1. GeH3SBr3 (space group Pc): r2SCAN+rVV10 electron effective mass 0.28 electron masses
2. LaInS2 (space group R3m): r2SCAN+rVV10 electron effective mass 1.50 electron masses
3. CsMgScI6 (space group P312): r2SCAN+rVV10 electron effective mass 8.10 electron masses
4. CsMnScSe3 (space group Cmcm): r2SCAN+rVV10 electron effective mass 1.40 electron masses